Calculated properties

gaseous ReO2Cl3⁻, doublet, anion of: trichlorodioxorhenium by ωB97X-D3(BJ) -> zero-point vibrational energy 0.277 eV, ω_min (harmonic) 98 cm-1, highest ν_harm 1057 cm-1
P42/nmc tetragonal ZrO2, Co on 3.12% of cation sites, compensating O vacancies on 1.56% of O sites, fully relaxed Zr31CoO63 supercell, one special quasi-random structure by r2SCAN+rVV10 (remark: not checked against measurements) -> Hill-averaged bulk modulus 183 GPa, isotropic aggregate shear modulus, (G_V + G_R)/2 67 GPa